BeCd2Se3 [Cc] by r2SCAN+D4 → conduction-band effective mass 0.15 m₀
MgCdZn4Te6 [P3m1, No. 156] by TASK → conduction-band effective mass 0.17 m₀
ZrRuAl2 [F-43m] by r²SCAN (remark: doubtful) → conduction-band effective mass 0.31 m₀
La2PbSnO6 [R-3, No. 148] by mTASK → conduction-band effective mass 0.91 m₀
YTl2InCl6 [R3, No. 146] by HSE → conduction-band effective mass 1.55 m₀
Li3WO3F3 [R3] by r²SCAN (remark: doubtful) → conduction-band effective mass 5.79 m₀
CsRbKBi [F-43m, No. 216] by r²SCAN → conduction-band effective mass 0.12 m₀
RbBa2TaO5 [Immm, No. 71] by r²SCAN (remark: doubtful) → conduction-band effective mass 1.31 m₀